{"formula": "bare tungsten(110)", "case": "reaction Hf(NMe2)4 → C8H23HfN4* + H* (by C-H scission; Hf(NMe2)4 = tetrakis(dimethylamido)hafnium) at a full inhibitor layer of tris(dimethylamino)(methyl)silane (bound by SiMe(NMe2)3 → SiC5H15N2* + C2H6N*; 1.3 per nm²), A = 1.48 nm², P = 10 Pa", "xc": "transition-state theory on r2SCAN+rVV10", "remark": "not checked against measurements; a product has no bond to the surface, and might desorb; an unconfirmed saddle; the inhibitors move aside, over an unknown barrier; with estimated vibrations", "log10(k_−1/s⁻¹) for the reverse step at 250 °C": 4.7}